Calculated properties

Compound & Space group & Functional & Calculated band gap [eV] \\
\hline
Hf3Zr3N8 & R-3m, No. 166 & HSE06 & 1.72 \\